Calculated properties

crystal; system; method; remark; result
clean Cu(111) surface; "reaction SiH3(NSi2H6) → SiH3* + NSi2H6* at a full inhibitor layer of butanethiol (bound by BuSH → C4H9S* + ½ H2; 6.1 per nm²), less one molecule per cell,, supercell area of 1.48 nm²"; rev-vdW-DF2//r2SCAN+rVV10; "not checked against measurements; from a constrained structure, not a true saddle; the inhibitors move aside, over an unknown barrier"; "ΔE_TS (vs. separated reactants) 1.92 eV; activation energy from the adsorbed state 2.34 eV; shift of the transition-state energy by the inhibitor, inhibited less uninhibited surface, each at its best site 1.67 eV"
Ru(0001), with a quarter layer of O in hcp hollows (2×2); "reaction Ru(EtCp)2 → C14H17Ru* + H* (by C-H scission, on the surface's metal atoms; Ru(EtCp)2 = bis(ethylcyclopentadienyl)ruthenium) at a full inhibitor layer of (dimethylamino)trimethylsilane (bound by SiMe3(NMe2) → SiC3H9* + C2H6N*; 1.1 per nm²), less one molecule per cell,, 1.76 nm² cell"; r2SCAN+rVV10; not checked against measurements; "ΔE_TS (vs. separated reactants) -1.03 eV; activation energy from the adsorbed state 0.46 eV; shift of the transition-state energy by the inhibitor, inhibited less uninhibited surface, each at its best site 0.07 eV; reaction energy before product desorption, relative to the separated reactants -1.37 eV"
bare TiN(100); "reaction [CH3O3S]* + MoCl5 → Cl* + [CH3O3S]MoCl4* at a full inhibitor layer of methanesulfonic acid (bound by MeSO3H → CH3SO3* + ½ H2; 5.6 per nm²), less one molecule per cell,, 1.78 nm² cell"; rev-vdW-DF2//r2SCAN+rVV10; "not checked against measurements; from a constrained structure, not a true saddle"; ΔE_TS (vs. separated reactants) 2.92 eV
non-crystalline HfO2 with 6.7 surface OH groups per square nanometer; "reaction O-[C6H12BO2]* + HfCl4 → O-HfCl3* + [C6H12BO2]Cl at a full inhibitor layer of pinacolborane (bound by HBpin + H* → BC6H12O2* + H2; 3.3 per nm²), less one molecule per cell,, supercell area of 1.19 nm²"; r2SCAN+rVV10; "not checked against measurements; one patch of a glass that a learned potential made"; "ΔE_TS (vs. separated reactants) 0.40 eV; activation energy from the adsorbed state 0.99 eV; reaction energy before product desorption, relative to the separated reactants 0.20 eV; ΔE_r for non-interacting reactants going to non-interacting products 0.81 eV"
bare W(110); "reaction [C7H5O2]* + MoCl5 → Cl* + [C7H5O2]MoCl4* at a full inhibitor layer of benzoic acid (bound by PhCOOH → C7H5O2* + ½ H2; 2.0 per nm²), 1.48 nm² cell"; rev-vdW-DF2//r2SCAN+rVV10; "not checked against measurements; from a constrained structure, not a true saddle"; "ΔE_TS (vs. separated reactants) -0.87 eV; activation energy from the adsorbed state 0.55 eV"
amorphous SiO2 with 4.1 OH per nm²; "reaction [C6H5O3P]H* + Ru(EtCp)2 → [C6H5O3P]Ru(EtCp)* + EtCpH (Ru(EtCp)2 = bis(ethylcyclopentadienyl)ruthenium) at a full inhibitor layer of phenylphosphonic acid (bound by PhPO3H2 + OH* → PC6H6O3* + H2O; 3.4 per nm²), less one molecule per cell,, 1.45 nm² cell"; r2SCAN+rVV10; "not checked against measurements; an unconfirmed saddle; one patch of a glass that a learned potential made; the slab has a lower form"; "ΔE_TS (vs. separated reactants) 1.69 eV; activation energy from the adsorbed state 2.53 eV"